DFT results

compound & system & theory & bond length from Hf to the ligand's phenolic O [Å] & bond length from Hf to the ligand's carboxyl O [Å] & shortest bond length from Hf to hydroxide [Å] & longest bond length from Hf to hydroxide [Å] \\
\hline
[Hf(C7H4O3)(OH)4]2- (solvent: water) & octahedral, singlet, ligand bound by 1 carboxyl O and 1 phenolic O; ligand, in any protonation state: salicylate & B3LYP-D4/C-PCM with no outer waters & 2.127 & 2.188 & 2.064 & 2.100 \\